Computed values

1. Cu2PtSi (space group Pnma): r²SCAN calculated band gap 0.00 eV
2. AlSi3N5 (space group R3m): r²SCAN density 3.42 g/cm³, energy above competing phases 173 meV/atom, cohesive energy 5.80 eV/atom
3. K2[B(OH)3](C4H2O4) (space group P2_12_12_1): HSE calculated least direct gap 5.33 eV
4. BaLaYHfO6 (space group P2_1), (001) facet: r²SCAN surface energy 1.06 J/m2
5. ScW2Ge (space group P4_2/n): r²SCAN net magnetic moment 0.00 μB/atom
6. InOsO4 (space group P2_12_12): r²SCAN density 8.73 g/cm³, energy above competing phases 27 meV/atom, cohesive energy 5.03 eV/atom
7. Eu2Y2Se5 (space group C2/m): r²SCAN formation energy -2.23 eV/atom
8. MnRh3Sb4 (space group P6_3/mmc): r2SCAN+rVV10 volume 19.8 Å³/atom